* monoclinic CaLaFeMoO<sub>6</sub> (Pc, no. 7): r2SCAN+U and HSE06 highest electromechanical coupling k² in the thickness-shear mode 0.4 %, maximum effective transverse piezoelectric coefficient e<sub>31</sub>,f 0.51 C m⁻², (e<sub>31</sub>,f²/ε)_max 1.0 GPa
* tetragonal Ca<sub>4</sub>ZnCoSi<sub>4</sub>O<sub>14</sub> (P-4, no. 81): r2SCAN+U and HSE06 highest electromechanical coupling k² in the thickness-shear mode 0.9 %, maximum effective transverse piezoelectric coefficient e<sub>31</sub>,f 0.21 C m⁻², (e<sub>31</sub>,f²/ε)_max 0.46 GPa
* orthorhombic CdBeS<sub>2</sub> (Pna2<sub>1</sub>, no. 33): DFT-r2SCAN highest electromechanical coupling k² in the thickness-shear mode 1.4 %, maximum effective transverse piezoelectric coefficient e<sub>31</sub>,f 0.30 C m⁻², (e<sub>31</sub>,f²/ε)_max 1.1 GPa
* half-Heusler TiRhBi: DFT-r2SCAN highest electromechanical coupling k² in the thickness-shear mode 11.6 %, maximum effective transverse piezoelectric coefficient e<sub>31</sub>,f 1.60 C m⁻², (e<sub>31</sub>,f²/ε)_max 9.5 GPa
* InP: r2SCAN+rVV10 and r2SCAN highest electromechanical coupling k² in the thickness-shear mode 0.0 %, maximum effective transverse piezoelectric coefficient e<sub>31</sub>,f 0.04 C m⁻², (e<sub>31</sub>,f²/ε)_max 0 GPa
* Zn2TaN3 (Cmc21): DFT-r2SCAN highest electromechanical coupling k² in the thickness-shear mode 3.4 %, maximum effective transverse piezoelectric coefficient e<sub>31</sub>,f 0.75 C m⁻², (e<sub>31</sub>,f²/ε)_max 4.9 GPa
* monoclinic ordered Sr<sub>1.25</sub>Ca<sub>0.75</sub>Si (Pm, no. 6): DFT-r2SCAN highest electromechanical coupling k² in the thickness-shear mode 0.5 %, maximum effective transverse piezoelectric coefficient e<sub>31</sub>,f 0.17 C m⁻², (e<sub>31</sub>,f²/ε)_max 0.13 GPa
* monoclinic Al<sub>4</sub>(P<sub>2</sub>S<sub>6</sub>)<sub>3</sub> (C2, no. 5): r2SCAN+rVV10 and r2SCAN highest electromechanical coupling k² in the thickness-shear mode 0.2 %, maximum effective transverse piezoelectric coefficient e<sub>31</sub>,f 0.13 C m⁻², (e<sub>31</sub>,f²/ε)_max 0.17 GPa
* α-SrAl<sub>2</sub>O<sub>4</sub>: DFT-r2SCAN highest electromechanical coupling k² in the thickness-shear mode 4.6 %, maximum effective transverse piezoelectric coefficient e<sub>31</sub>,f 0.53 C m⁻², (e<sub>31</sub>,f²/ε)_max 3.3 GPa
* YCuSe2 (P3m1): DFT-r2SCAN highest electromechanical coupling k² in the thickness-shear mode 1.1 %, maximum effective transverse piezoelectric coefficient e<sub>31</sub>,f 0.23 C m⁻², (e<sub>31</sub>,f²/ε)_max 0.36 GPa
* tetragonal CaZnSi<sub>2</sub>N<sub>4</sub> (I-4, no. 82): DFT-r2SCAN highest electromechanical coupling k² in the thickness-shear mode 6.5 %, maximum effective transverse piezoelectric coefficient e<sub>31</sub>,f 1.13 C m⁻², (e<sub>31</sub>,f²/ε)_max 11.3 GPa
* chalcopyrite In<sub>0.5</sub>Al<sub>0.5</sub>As: r2SCAN+rVV10 and r2SCAN highest electromechanical coupling k² in the thickness-shear mode 0.0 %, maximum effective transverse piezoelectric coefficient e<sub>31</sub>,f 0.04 C m⁻², (e<sub>31</sub>,f²/ε)_max 0 GPa
* hexagonal AgAuAl<sub>2</sub>O<sub>4</sub> (P-6m2, no. 187): DFT-r2SCAN highest electromechanical coupling k² in the thickness-shear mode 0.0 %, maximum effective transverse piezoelectric coefficient e<sub>31</sub>,f 0.05 C m⁻², (e<sub>31</sub>,f²/ε)_max 0.03 GPa
* BeAl2SiN4 (I-42m): DFT-r2SCAN highest electromechanical coupling k² in the thickness-shear mode 0.3 %, maximum effective transverse piezoelectric coefficient e<sub>31</sub>,f 0.21 C m⁻², (e<sub>31</sub>,f²/ε)_max 0.59 GPa
* cristobalite SiO<sub>2</sub> (P4<sub>1</sub>2<sub>1</sub>2, no. 92): DFT-r2SCAN highest electromechanical coupling k² in the thickness-shear mode 0.0 %, maximum effective transverse piezoelectric coefficient e<sub>31</sub>,f 0.01 C m⁻², (e<sub>31</sub>,f²/ε)_max 0 GPa
* orthorhombic Bi<sub>2</sub>SiO<sub>5</sub> (Cmc2<sub>1</sub>, no. 36): DFT-r2SCAN highest electromechanical coupling k² in the thickness-shear mode 18.6 %, maximum effective transverse piezoelectric coefficient e<sub>31</sub>,f 2.30 C m⁻², (e<sub>31</sub>,f²/ε)_max 11.9 GPa
* monoclinic CuCdAlTe<sub>3</sub> (Cm, no. 8): r2SCAN+rVV10 and r2SCAN highest electromechanical coupling k² in the thickness-shear mode 0.1 %, maximum effective transverse piezoelectric coefficient e<sub>31</sub>,f 0.08 C m⁻², (e<sub>31</sub>,f²/ε)_max 0.1 GPa
* hexagonal Na<sub>6</sub>ZnS<sub>4</sub> (P6<sub>3</sub>mc, no. 186): DFT-r2SCAN highest electromechanical coupling k² in the thickness-shear mode 4.9 %, maximum effective transverse piezoelectric coefficient e<sub>31</sub>,f 0.33 C m⁻², (e<sub>31</sub>,f²/ε)_max 1.4 GPa
* tetragonal ordered PtSe<sub>0.5</sub>S<sub>0.5</sub> (P-4m2, no. 115): DFT-r2SCAN highest electromechanical coupling k² in the thickness-shear mode 0.6 %, maximum effective transverse piezoelectric coefficient e<sub>31</sub>,f 0.23 C m⁻², (e<sub>31</sub>,f²/ε)_max 0.41 GPa
* cubic Li<sub>4</sub>Al<sub>3</sub>Si<sub>3</sub>O<sub>12</sub>Cl (P-43n, no. 218): DFT-r2SCAN highest electromechanical coupling k² in the thickness-shear mode 2.0 %, maximum effective transverse piezoelectric coefficient e<sub>31</sub>,f 0.21 C m⁻², (e<sub>31</sub>,f²/ε)_max 0.94 GPa
* chalcopyrite MgSnSb<sub>2</sub>: r2SCAN+rVV10 and r2SCAN highest electromechanical coupling k² in the thickness-shear mode 0.1 %, maximum effective transverse piezoelectric coefficient e<sub>31</sub>,f 0.04 C m⁻², (e<sub>31</sub>,f²/ε)_max 0 GPa
* trigonal BaIrTeO<sub>6</sub> (P312, no. 149): r2SCAN and HSE06 highest electromechanical coupling k² in the thickness-shear mode 0.6 %, maximum effective transverse piezoelectric coefficient e<sub>31</sub>,f 0.24 C m⁻², (e<sub>31</sub>,f²/ε)_max 0.58 GPa
* trigonal ZnGaAlF<sub>6</sub> (P312, no. 149): DFT-r2SCAN highest electromechanical coupling k² in the thickness-shear mode 8.9 %, maximum effective transverse piezoelectric coefficient e<sub>31</sub>,f 0.66 C m⁻², (e<sub>31</sub>,f²/ε)_max 4.6 GPa
* Zn3In2S6 (P3m1): r2SCAN+rVV10 and r2SCAN highest electromechanical coupling k² in the thickness-shear mode 1.5 %, maximum effective transverse piezoelectric coefficient e<sub>31</sub>,f 0.11 C m⁻², (e<sub>31</sub>,f²/ε)_max 0.1 GPa